DFT results

According to r2SCAN, a defect pair of H at an interstitial site and B-site Be in h-BN (expt. lattice, Q = 0) (remark: such values missed their lab check, which had only other elements) has an initial-state B 1s binding-energy shift from the perfect crystal (mean over 2 atoms 2.2 Å from the defect's centre) of 0.52 eV, an initial-state B 1s binding-energy shift from the perfect crystal (mean over 2 atoms 2.6 Å from the defect's centre) of -0.39 eV, an initial-state B 1s binding-energy shift from the perfect crystal (mean over 2 atoms 3.1 Å from the defect's centre, the lower in value of 2 sorts there) of -0.53 eV and an initial-state B 1s binding-energy shift from the perfect crystal (one atom 3.1 Å from the defect's centre, the higher in value of 2 sorts there) of 0.20 eV.